Calculated properties

orthorhombic Cd1 S3 Se3 Zn5 (space group No. 25), carriers: holes by HSE06 hybrid DFT (remark: or more) -> hole mass in HSE06, in the heaviest direction 50 mₑ
triclinic ordered W0.5Mo0.5S4 (space group No. 1), carriers: holes by HSE06 hybrid DFT (remark: or more) -> hole mass in HSE06, in the heaviest direction 50 mₑ
K6NaMg7H8F13 (space group P4mm) by HSE06 hybrid DFT (remark: or more) -> hole mass in HSE06, in the heaviest direction 50 mₑ
rhombohedral In1 O2 Y1 (space group No. 160) by HSE06 hybrid DFT (remark: or more) -> hole mass in HSE06, in the heaviest direction 50 mₑ